Simulation summary

In2GaBSb3P in Pmm2 | HSE | ΔHf 0.0 eV atom⁻¹
hexagonal FeGe in P6/mmm | r²SCAN | average DOS within approximately ±0.2 eV of the Fermi level 0.505 states/eV per atom | spin polarization near EF 0.56 % | largest local magnetic moment (spin contribution) 2.438 μ_B [experiment: ordered moment = 1.67 μB (hexagonal, for Fe, 4.2 K)]
PbCd3Se4 in Cm | r²SCAN (remark: without LO-TO splitting) | highest-frequency Γ mode without LO–TO splitting 194 1/cm
Sr3Hf2TiPt6 in Cmmm | AM05 | computed VBM–CBM gap 0.0 eV
Cd3S2Se in P31m | GGA-PBEsol (remark: without LO-TO splitting) | highest-frequency Γ mode without LO–TO splitting 283 1/cm
Ca4Pd in Pm-3m | GGA-PBEsol | ΔHf -0.3 eV atom⁻¹
La2AgSi in Pmmm | HSE | bulk modulus B 56 GPa
SrNiRuGe2 in I-4m2, +1.5% biaxial strain in the (001) plane | r²SCAN (remark: without LO-TO splitting) | highest-frequency Γ mode without LO–TO splitting 272 1/cm